Simulation summary

According to HSE06 ΔSCF, a Si atom (bonded to 1 H at 1.47 Å and 3 O at 1.62 to 1.63 Å; bonded to the added H; 2.6 Å into the amorphous SiO2 from the interface) at interstitial H (charge -1; 3.8 Å into the amorphous SiO2 from the interface) in a stack of amorphous Al2O3 on amorphous SiO2 (remark: atoms' shifts narrowly missed their lab check; one small model of the interface; atoms move off their sites; the frozen core made Si's shifts 12% too large in test molecules) has a core-level Si 2p binding-energy shift (relative to the mean line inside the amorphous SiO2 without the defect) of -1.30 eV.
According to r2SCAN ΔSCF, an O atom (bonded to 3 Hf at 2.10 to 2.45 Å and 1 La at 2.29 Å; bonded to the added La; 3.2 Å into the monoclinic HfO2(010) from the electrode's outer plane) at La on Ti's site (1.0 Å outside the electrode's outer plane) in a stack of monoclinic HfO2(010) between TiN(001) electrodes (remark: atoms' shifts narrowly missed their lab check; one small model of the interface; the stack has a lower, rebuilt form; includes a wider rearrangement of the stack; the oxide's binding energies are probably too high) has a core-level O 1s binding energy (from the Fermi level, calibrated to one measured line) of 530.80 eV.
At the r2SCAN+rVV10 level, a surface Cu atom (bonded to 11 Cu, and to Si of the adsorbate; 1.1 Å below the adsorbate-free surface's top heavy atom) beside the adsorbed product of the step SiH4 → SiH3* + H* on clean Cu(110) (coverage 0.93 per nm²) (remark: the product may have lower forms) shows a shortest bond length Cu-Cu of 2.45 Å, a longest bond length Cu-Cu of 2.56 Å and a bond length Cu-Si (to the adsorbate) of 2.41 Å.
According to r²SCAN, a Ga vacancy with added 3 H near the interface of amorphous SiO2 on amorphous InGaZnO4 (2.6 Å into the amorphous InGaZnO4 from interface 1) (remark: one site in one model; the glass itself may hold the carrier; includes a wider rearrangement of the stack; the same calculation in HSE06 missed its lab check) has a transition level above valence band of amorphous InGaZnO4 (+2/0) of 0.07 eV.
At the r2SCAN+rVV10 level, (Zn, Ge) co-doped layered hexagonal AlN with 25% Zn and 25% Ge on the cation sites, layers held flat (stress-free, one quasi-random Al24Zn12Ge12N48 cell) (remark: not checked against measurements) shows a lattice constant a of 3.307 Å and a lattice constant c of 4.402 Å.
According to HISS, a V_O–2H complex near the interface of SiO₂ on the polar GaN faces (1.4 Å into the amorphous SiO2 from interface 2, the N face, (000-1), of GaN against SiO2) (remark: one site in one model; shallow levels aren't counted; the passivant doesn't stay bonded at the defect; a nearby site is lower; a lower state of another sort isn't counted; includes a wider rearrangement of the stack) has a stable charge with the Fermi level at the VBM of GaN of 4 e and a stable charge with the Fermi level at the CBM of GaN of 0.00 e.
At the transition-state theory on r2SCAN+rVV10 level, the reaction PHC(CH3)3* → PH* + H* + CH2C(CH3)2(g) (β-hydride elimination; the group's β H atom goes to a surface P atom that is bonded to its site) at two bonded surface atoms (Ga-PHC(CH3)3 and P-H) on otherwise clean GaP(110) surface (1.25 nm² cell) (remark: not checked against measurements) shows a log10 of the rate constant of crossing the barrier in s⁻¹ (400 °C) of -4.8, a log10 of the rate constant of crossing the barrier in s⁻¹ (550 °C) of -1.5 and a log10 of the rate constant of crossing the barrier in s⁻¹ (700 °C) of 0.8.
According to HSE06 on r2SCAN geometries, a Zn atom (bonded to 4 O; 3.67 Å from the defect) (the lower in coupling of 2 such) at interstitial H (charge -1; as H on metal; nearest metals Zn at 1.7 Å, Zn at 1.9 Å, Zn at 2.0 Å, Zn at 3.1 Å and Zn at 3.4 Å) in amorphous In-Ga-Zn oxide (In:Ga:Zn = 1:3:6) (remark: such values missed their lab check; a learned potential made the glass; usually not the lowest form at this charge; includes a lasting rearrangement of the glass) has a quadrupole coupling C_Q of ⁶⁷Zn of 14.0 MHz.